Simulation summary

According to PBEsol, a NbMo$_2$(100) slab [Fmmm] (8.0 Å thick) has an electronic density of states near the Fermi level (within about 0.2 eV) of 1.062 states/eV per atom.

According to PBE+D3(BJ), orthorhombic Cu$_2$GeSe$_3$ has an electronic density of states near the Fermi level (within about 0.2 eV) of 0.172 states/eV per atom.

According to PBEsol, the (110) surface of WMo [Cmme] (5.1 Å film) has an electronic density of states near the Fermi level (within about 0.2 eV) of 1.048 states/eV per atom.

At the PBEsol level, the (100) surface of ZrNiGe2 [Pmn21] (5.9 Å film) shows an electronic density of states near the Fermi level (within about 0.2 eV) of 0.585 states/eV per atom.

At the PBE level, a MoN(10$\bar{1}$0) slab [P6$_3$/mmc] (5.0 Å thick) shows an electronic density of states near the Fermi level (within about 0.2 eV) of 0.535 states/eV per atom.

According to PBE, a Ti$_2$CuAl(110) slab [Pmmm] (7.0 Å thick) has an electronic density of states near the Fermi level (within about 0.2 eV) of 1.193 states/eV per atom.

According to vdW-DF2, a BC8 Sn(110) slab (H-passivated thin film, t = 11.2 Å) has an electronic density of states near the Fermi level (within about 0.2 eV) of 0.067 states/eV per atom.

At the PBEsol level, a TiNiCuZn(110) slab [P4mm] (4.3 Å thick) shows an electronic density of states near the Fermi level (within about 0.2 eV) of 0.969 states/eV per atom.

According to LDA, a Pt$_2$Sn$_3$(0001) slab [P6$_3$/mmc] (6.5 Å thick) (remark: doubtful) has an electronic density of states near the Fermi level (within about 0.2 eV) of 0.454 states/eV per atom.

According to WC, a Re(0001) slab [P6$_3$/mmc] (4.5 Å thick) has an electronic density of states near the Fermi level (within about 0.2 eV) of 0.931 states/eV per atom.

According to PBE, the (001) surface of Ta2VSi6 [C222] (19.6 Å film) has an electronic density of states near the Fermi level (within about 0.2 eV) of 0.631 states/eV per atom.

At the vdW-DF-cx level, a CoAuSi$_2$(100) slab [Pmn2$_1$] (3.5 Å thick) (remark: doubtful) shows an electronic density of states near the Fermi level (within about 0.2 eV) of 0.408 states/eV per atom.

At the optB88-vdW level, Ti$_2$Cl$_3$Br$_3$ [Cm] (remark: doubtful) shows an electronic density of states near the Fermi level (within about 0.2 eV) of 0.443 states/eV per atom and a spin polarisation in the vicinity of the Fermi level of 99.82 %.

According to LDA, a sheet of TaSe$_2$ [P6$_3$/mmc] (1L) has an electronic density of states near the Fermi level (within about 0.2 eV) of 0.798 states/eV per atom.

At the vdW-DF-cx level, an Al$_4$C$_2$Si(11$\bar{2}$0) slab [R$\bar{3}$m] (5.3 Å thick) shows an electronic density of states near the Fermi level (within about 0.2 eV) of 0.102 states/eV per atom.

At the RPBE level, D019 MoCo3 [P63/mmc] shows an electronic density of states near the Fermi level (within about 0.2 eV) of 0.728 states/eV per atom, a spin polarisation in the vicinity of the Fermi level of -11.08 % and a maximum local spin moment of 0.399 μ_B.

According to PBE, a (111) film of MgCd$_3$ (thickness ~10 Å, Zn replacing the outermost Cd atoms) (remark: doubtful) has an electronic density of states near the Fermi level (within about 0.2 eV) of 0.484 states/eV per atom.

At the PBE level, a HfMo(010) slab [Cmmm] (9.8 Å thick) shows an electronic density of states near the Fermi level (within about 0.2 eV) of 1.137 states/eV per atom.

At the PBEsol level, an Au(001) slab [Fm$\bar{3}$m] (22.4 Å thick) shows an electronic density of states near the Fermi level (within about 0.2 eV) of 0.272 states/eV per atom.

According to PBE, a (10-11) film of Sb (about 11 Å thick, with In for the outermost Sb) (remark: doubtful: a label or description may not fit the structure that was computed) has an electronic density of states near the Fermi level (within about 0.2 eV) of 0.299 states/eV per atom.

According to PBE, HfIn [Pnma] has an electronic density of states near the Fermi level (within about 0.2 eV) of 0.599 states/eV per atom.

At the r2SCAN level, a NbO$_2$(001) slab [C2/m] (18.9 Å thick) shows an electronic density of states near the Fermi level (within about 0.2 eV) of 0.361 states/eV per atom.

At the LDA level, an AuSn$_2$(111) slab [Fm$\bar{3}$m] (7.7 Å thick) (remark: doubtful) shows an electronic density of states near the Fermi level (within about 0.2 eV) of 0.431 states/eV per atom.

At the LDA (VWN) level, the (11-20) surface of RhCo [P-6m2] (7.9 Å film) shows an electronic density of states near the Fermi level (within about 0.2 eV) of 1.745 states/eV per atom, a spin polarisation in the vicinity of the Fermi level of -20.29 % and a maximum local spin moment of 1.928 μ_B.

At the WC level, a beta-MoNi$_4$(110) slab (12.2 Å thick) shows an electronic density of states near the Fermi level (within about 0.2 eV) of 1.178 states/eV per atom.

At the PBEsol level, an Os$_4$Cd$_3$Si$_3$(100) slab [C2/m] (7.0 Å thick) shows an electronic density of states near the Fermi level (within about 0.2 eV) of 0.909 states/eV per atom.

At the PBE level, Lu$_2$Pd$_2$In [P4/mbm] (remark: doubtful) shows an electronic density of states near the Fermi level (within about 0.2 eV) of 0.585 states/eV per atom.

At the PBEsol level, an Au$_2$AgSn(001) slab [Cmcm] (7.4 Å thick) (remark: doubtful) shows an electronic density of states near the Fermi level (within about 0.2 eV) of 0.400 states/eV per atom.

According to rev-vdW-DF2, a L10 PdPt(110) slab (13.6 Å thick) has an electronic density of states near the Fermi level (within about 0.2 eV) of 1.900 states/eV per atom.

According to PBEsol, the (100) surface of MnP [Pnma] (10.3 Å film) has an electronic density of states near the Fermi level (within about 0.2 eV) of 0.798 states/eV per atom, a spin polarisation in the vicinity of the Fermi level of -14.42 % and a maximum local spin moment of 1.992 μ_B.

At the PBE level, a (100) film of TaAs (about 9 Å thick, with P for the outermost As) shows an electronic density of states near the Fermi level (within about 0.2 eV) of 0.567 states/eV per atom.

At the PBEsol level, TaW3 [Fm-3m] shows an electronic density of states near the Fermi level (within about 0.2 eV) of 0.381 states/eV per atom and a mean Fermi velocity ⟨v$_F$⟩ of 7.951 10⁵ m/s.